HSE06 on r2SCAN geometries predicts that an In atom (bonded to 5 O; 2.91 Å from the defect) at interstitial H (charge -1; as a hydroxyl; nearest metals In at 2.6 Å, In at 2.7 Å, In at 2.8 Å, In at 2.9 Å and In at 2.9 Å) in am-In2O3 (remark: such values missed their lab check, which had only other elements; a learned potential made the glass; it may ionize in a larger cell; metals trap two of the electrons, and in HSE06 such forms are almost never as stable as charge +1; includes a lasting rearrangement of the glass) has a ¹¹⁵In quadrupolar coupling constant C_Q of 166 MHz.
r²SCAN gives an In atom (bonded to 5 O at 2.00 to 2.65 Å) in low-density a-InGaZnO4 (ρ = 5.24 g/cm³) (defect-free, quenched sample 8) (remark: such values missed their lab check, which had only other elements; a learned potential made the glass) a ¹¹⁵In quadrupolar coupling constant C_Q of -344 MHz and an asymmetry parameter η of the electric field gradient tensor of 0.72.
HSE06 on r2SCAN geometries gives an In atom (bonded to 5 O; 2.92 Å from the defect) at interstitial H (charge -1; as H on metal; nearest metals In at 1.9 Å, In at 2.1 Å, In at 2.9 Å, In at 3.2 Å and In at 3.7 Å) in amorphous InGaZnO_x (In/Ga/Zn molar ratio 3/1/1) (remark: such values missed their lab check, which had only other elements; a learned potential made the glass; usually not the lowest form at this charge; includes a lasting rearrangement of the glass) a ¹¹⁵In quadrupolar coupling constant C_Q of 168 MHz.
LAK on r2SCAN geometries predicts that an In atom (bonded to 5 O; 3.98 Å from the defect) at interstitial H (charge -1; as H on metal; nearest metals In at 2.0 Å, In at 2.1 Å, Zn at 2.4 Å, Zn at 2.6 Å and Zn at 2.7 Å) in amorphous In-Zn-O with In:Zn = 1:3 (remark: such values missed their lab check, which had only other elements; a learned potential made the glass; usually not the lowest form at this charge) has a ¹¹⁵In quadrupolar coupling constant C_Q of -284 MHz.
LAK on r2SCAN geometries predicts that an In atom (with a share of the trapped electrons; neighbours O at 2.05, 2.18, 2.23 and 2.25 Å; nearest metal In at 2.88 Å; 5.35 Å from the defect) at interstitial H (charge -1; as a hydroxyl; nearest metals Zn at 2.3 Å, Zn at 2.5 Å, In at 2.8 Å, In at 2.8 Å and Zn at 2.9 Å) in amorphous InGaZnO_x (In/Ga/Zn molar ratio 3/1/2) (remark: such values missed their lab check, which had only other elements; a learned potential made the glass; it may ionize in a larger cell; metals trap two of the electrons, and in HSE06 such forms are almost never as stable as charge +1; the sign means little, as η is near 1) has a ¹¹⁵In quadrupolar coupling constant C_Q of -252 MHz and an asymmetry parameter η of the electric field gradient tensor of 0.84.
HSE06 on r2SCAN geometries gives an In atom (bonded to 6 O at 2.13 to 2.26 Å) in amorphous InGaZnO_x (In/Ga/Zn molar ratio 5/1/6) (defect-free, quenched sample 4) (remark: such values missed their lab check, which had only other elements; a learned potential made the glass) a ¹¹⁵In quadrupolar coupling constant C_Q of 186 MHz.
HSE06 on r2SCAN geometries predicts that an In atom (bonded to 6 O at 2.02 to 2.41 Å) in amorphous In-Zn-O with In:Zn = 1:1 (defect-free, quenched sample 4) (remark: such values missed their lab check, which had only other elements; a learned potential made the glass) has a ¹¹⁵In quadrupolar coupling constant C_Q of -357 MHz.
HSE06 on r2SCAN geometries predicts that an In atom (bonded to 5 O; 2.90 Å from the defect) at interstitial H (charge +1; as a hydroxyl; nearest metals Ga at 2.5 Å, Ga at 2.6 Å, In at 2.7 Å, In at 2.8 Å and In at 2.9 Å) in amorphous In-Ga-O with In:Ga = 2:1 (remark: such values missed their lab check, which had only other elements; a learned potential made the glass) has a ¹¹⁵In quadrupolar coupling constant C_Q of 281 MHz.